DFT results

| compound | space group | case | theory | result | experiment |
|---|---|---|---|---|---|
| MoNbTe4 | - | 2D sheet | WC | calculated electronic band gap 0.00 eV | - |
| NiPdSi2 | Pmn2_1 | - | DFT-PBE | volume 13.8 Å³ per atom | - |
| TaScNO | P-6m2 | on the lattice of ScTaCO | DFT-PBE | average DOS within approximately ±0.2 eV of the Fermi level 0.656 states/eV per atom | - |
| AuBiSSe | R3m | at 3 GPa | HSE06@PBE | calculated Eg (direct) 2.308 eV | - |
| Si2As2O | Cmc2_1 | -1.5% biaxial strain in the (100) plane | DFT-PBEsol | lattice constant a 10.44 Å; b lattice parameter 6.217 Å; unit-cell edge length c 5.927 Å; density 3.834 g/cc; avg. NN distance rNN 1.945 Å; minimum first-shell distance around O 1.674 Å | - |
| ReSSe | - | 2D sheet | DFT-PBEsol | avg. NN distance rNN 2.420 Å; vertical height h between the lowest and highest atoms 3.394 Å; lattice constant a 3.060 Å; b lattice parameter 5.785 Å; average Re-site bond length (6 nearest neighbors) 2.462 Å | - |
| Ta4ZrC5 | R-3m | +0.8% uniaxial strain along [0001] | DFT-PBEsol | volume 11.3 Å³ per atom | - |
| wurtzite aluminium antimonide | P6_3mc | - | GW (G0W0 from PBEsol) | calculated electronic band gap 1.61 eV | AlSb (zincblende, F-43m): band gap = 1.62 eV |